Computed values

Formula; Space group; Case; Functional; Remark; Result
monoclinic O₂Zr; No. 14; niobium–germanium complex (NbZr–GeZr), charge -2, spin 1/2, about C1 symmetry, nucleus: Nb with 7 O at 2.00 to 2.28 Å, part of the defect and with the most spin; r2SCAN on HSE06 geometries; "transition-metal guests' couplings missed their lab check; much of the isotropic part may be the PAW potential's error; the PAW potential put a test molecule's isotropic part far off; the orbital term is left out, and may be large; in a test radical the isotropic part was over 25% off the all-electron value"; isotropic ⁹³Nb hyperfine coupling a -268 MHz
baddeleyite-type HfO₂; -; niobium–magnesium complex (NbHf–MgHf), charge 0, spin 1/2, about C1 symmetry, nucleus: Nb with 7 O at 1.84 to 2.31 Å, part of the defect, 4.24 Å from the atom with the most spin; DD-PBE0 on HSE06 geometries; "transition-metal guests' couplings missed their lab check; this charge is never the stable one"; "isotropic ⁹³Nb hyperfine coupling a 0.22 MHz; axial ⁹³Nb hyperfine coupling b (A∥ = a + 2b) 0.14 MHz"
diamond (C); -; niobium substitutional (NbC), charge 0, spin 1/2, about D2d symmetry, nucleus: Nb with 12 C at 1.89 to 2.59 Å, part of the defect and with the most spin; DD-PBE0 on HSE06 geometries; "transition-metal guests' couplings missed their lab check; much of the isotropic part may be the PAW potential's error; the PAW potential put a test molecule's isotropic part far off; the orbital term is left out, and may be large"; isotropic ⁹³Nb hyperfine coupling a -94.9 MHz
rutile SnO2; P42/mnm; Ga on Sn's site next to Nb on Sn's site, charge +1, spin 1/2, about Cs symmetry, nucleus: Nb with 6 O at 1.86 to 2.09 Å, part of the defect, 4.81 Å from the atom with the most spin; DD-PBE0 on HSE06 geometries; transition-metal guests' couplings missed their lab check; "isotropic ⁹³Nb hyperfine coupling a -0.31 MHz; axial ⁹³Nb hyperfine coupling b (A∥ = a + 2b) 0.15 MHz"